Computed values

Calculations on Mo16Co13Si19 (space group Amm2) with r²SCAN yield a bulk elastic modulus of 269 GPa. With PBEsol+DMFT at 600 K with a fixed double counting, we obtain for hexagonal Mn3Sn (double counting: fixed, kelvin: 600) a DMFT magnetic-ion character of the band-edge states (lesser of the two edge values, 0 if there is no gap or a broad band defines it) of 0.00 % and a DMFT average long-lived local moment per Mn atom of 3.50 μ_B. With AMSET (on r2SCAN's bands), we obtain for MgGeAs2 (space group #122) (light: sun, lifetime: 1, gap: HSE06, bands: semilocal) an electron drift mobility in the PV cell of 2227.5 cm²/(V s) and a hole mobility in the cell of 381.0 cm²/(V s). With r2SCAN+U, we obtain for Ca2TiF6 (space group I4/mmm) a mass density of 3.51 g/cc and an energy relative to competing phases of 11 meV atom⁻¹. Calculations on CsVWO6 (space group #9) with HSE06 yield a net magnetization of 0.0 μB/atom. With r2SCAN+U, we obtain for CoPdZrO6 (space group P21/c) a net magnetization of 0.0 μB/atom. Calculations on Sr6Ge (space group #14) with r²SCAN (remark: the magnetic order is undecided) yield a net magnetization of 0.1 μB/atom. Calculations on MoO3 (space group #167) with r²SCAN yield a net magnetization of 0.0 μB/atom.